Calculated properties

[r2SCAN on r2SCAN+rVV10 geometries] freestanding (001)-oriented antipolar Pbca HfO2 thin film with a thickness of 6 cation layers, Miller indices on a 10.0 × 5.2 × 5.0 Å lattice, bare, 1 Al dopant(s) on Hf sites + 1 H interstitial(s) per 52 Å², dopants in cation layer 2 (remark: the same calculation in r2SCAN+rVV10 missed its lab check; includes a lasting rearrangement of the host; includes a move of the H to the surface): segregation energy E_seg relative to the slab centre (negative = favourable) = -1.740 eV per Al
[one-shot HSE06 on r2SCAN+rVV10 orbitals and geometries] a free-standing (001) film of 6 cation layers cut from monoclinic (P21/c) ZrO2, 2×1 cell, bare, doped with 2 Al for Zr and 1 O vacancy per 54 Å² cell, dopants in the second cation layer (remark: the same calculation in r2SCAN+rVV10 missed its lab check; the doped film is only metastable with the dopants in the middle): segregation energy E_seg relative to the slab centre (negative = favourable) = -0.324 eV per Al